Calculated properties

triclinic Na2Co2SO6 (space group P-1, #2) was studied in PBE+U, where its largest on-site spin moment equals 2.670 Bohr magnetons. Measurements on unstrained FeSO4 (orthorhombic, Cmcm) find an ordered moment of 4.1 μB (for Fe, 4.2 K). Within PBE, alpha-FeSO4 (space group Cmcm) (-2.4% uniaxial strain along [100]) is found to have a largest on-site spin moment of 3.351 Bohr magnetons, a total energy per atom referenced to zero strain of 2.068 meV atom⁻¹ and a uniaxial stress (tension positive) of -2.517 GPa. Within PBEsol, monoclinic MoCrSi2 (space group P2_1, #4) ((001) biaxial strain, ε = -0.8%) (remark: doubtful) is found to have a largest on-site spin moment of 0.201 Bohr magnetons. hexagonal CaGdNi8B2 (space group P6/mmm, #191) was studied in PBE+U, where its largest on-site spin moment equals 6.890 Bohr magnetons.